DFT results

When K₂V₂O₃F₂ (C2/m) is calculated with PBE+U, the unit cell dimension a is 12.17 Å, the b lattice parameter is 8.592 Å, the c lattice constant is 6.483 Å and the lattice parameter β (conventional cell) is 92.40 degrees.